Computed values

Task: estimate the HSE06 result for Eu1 Ga1 O3 (C2/m) (-1.6% strain applied along the [100] axis).
Answer: highest spin magnetic moment among all atomic sites 5.888 μB

Task: estimate the r2SCAN result for HfZrTi2Mo2N6 (Pm).
Answer: shortest Zr nearest-neighbour distance 2.177 Å and longest Zr–X distance (X = first-shell neighbor) 2.256 Å